Computed values

| compound | space group | theory | result |
|---|---|---|---|
| rhombohedral Ag6Al3Sr2 | R-3c, No. 167 | r2SCAN meta-GGA | nearest neighbours (Ag–Al) 2.65 Å; nearest neighbours (Sr–Ag) 3.29 Å |
| tetragonal BaPdRhSn2 | P4/nmm, No. 129 | r2SCAN meta-GGA | nearest neighbours (Rh–Sn) 2.65 Å; nearest neighbours (Pd–Sn) 2.74 Å; nearest neighbours (Ba–Pd) 3.53 Å |
| monoclinic Li2GaAlSi2O8·2H2O | P21, No. 4 | r2SCAN meta-GGA | nearest neighbours (H–O) 0.97 Å; nearest neighbours (Si–O) 1.62 Å; nearest neighbours (Al–O) 1.74 Å; nearest neighbours (Ga–O) 1.81 Å; nearest neighbours (Li–O) 1.92 Å |
| monoclinic CuKPdSe5 | P21/m, No. 11 | r2SCAN meta-GGA | nearest neighbours (Se–Se) 2.35 Å; nearest neighbours (Cu–Se) 2.36 Å; nearest neighbours (Pd–Se) 2.48 Å; nearest neighbours (K–Se) 3.34 Å |